Simulation summary

[r2SCAN+U] trigonal Sr₂LaFe₃O₉ (space group P-3m1, #164) (remark: the magnetic order is undecided): net magnetization = 0.0 Bohr magnetons per atom
[PBEsol] hexagonal Li₃NbO₄ (space group P6₃mc, #186): mass per unit volume = 3.33 g/cm^3
[r2SCAN+D4] triclinic Ga₂SiBr₆ (space group P-1, #2): formation enthalpy = -0.8 eV/atom
[r2SCAN] monoclinic Mn₂GeO₆ (space group P2₁, #4): largest atom-resolved magnetic moment = 2.43 μ_B, volume magnetization μ_0M = 0.00 T
[r2SCAN+rVV10] cubic KBaGdWO₆ (space group F-43m, #216): calculated direct band gap = 2.94 eV
[r2SCAN] tetragonal Na₂MnP (space group P4/nmm, #129): formation enthalpy = -0.5 eV/atom
[r2SCAN] Mn2NBr (space group I-42d): calculated direct band gap = 1.93 eV
[r2SCAN+U+rVV10] monoclinic VBr₃ (space group C2/m, #12): formation enthalpy = -1.0 eV/atom [measured: VBr3 (R-3): formation enthalpy = -107 kcal/mol, or -1.16 eV/atom (298 K)]